Computed values

When the monoclinic Lu2WO6(100)/cubic silicon(100) interface, lattice match 2 is calculated with r2SCAN+rVV10 with HSE06 band edges, the valence offset (film less substrate) is -3.96 eV and the conduction offset (film less substrate) is -0.338 eV.
When the hexagonal gallium(II) sulfide (0001)/trigonal SrMg2N2(0001) interface is calculated with r2SCAN+rVV10 with HSE06 band edges, the valence offset (film less substrate) is -1.58 eV and the conduction offset (film less substrate) is -2.25 eV.
When the pyrochlore gadolinium titanate (110)/γ-Sr2GeSe4(010) interface is calculated with r2SCAN+rVV10 with HSE06 band edges (remark: 4f levels left out), the valence offset (film less substrate) is -2.27 eV and the conduction offset (film less substrate) is -0.414 eV.
We ran r2SCAN+rVV10 with HSE06 band edges on the cubic lead selenide (100)/cubic SnF3(100) interface and found that its valence offset (film less substrate) is 3.49 eV and its conduction offset (film less substrate) is -0.175 eV.
When the cubic gallium antimonide (110)/tetragonal Ba2ZrO4(001) interface is calculated with r2SCAN+rVV10 with HSE06 band edges, the valence offset (film less substrate) is 3.23 eV and the conduction offset (film less substrate) is -0.767 eV.
We ran r2SCAN+rVV10 with HSE06 band edges on the orthorhombic BaPdS2(110)/hexagonal zinc oxide (0001)A interface and found that its valence offset (film less substrate) is 1.69 eV and its conduction offset (film less substrate) is 0.375 eV.
We ran r2SCAN+rVV10 with HSE06 band edges on the cubic potassium chloride (100)/ε-GaSe(0001) interface and found that its valence offset (film less substrate) is -1.94 eV and its conduction offset (film less substrate) is 2.88 eV.
When the t-HfO2(001)/cubic carbon(100) interface is calculated with r2SCAN+rVV10 with HSE06 band edges, the valence offset (film less substrate) is -3.77 eV and the conduction offset (film less substrate) is -2.77 eV. Experiment gives the interface of C with HfO2 a valence band offset of 2.6 eV (C's edge is the higher, 120 C ALD film on H-terminated diamond) and a conduction band offset of 2.7 eV (in size, 120 C ALD film on H-terminated diamond).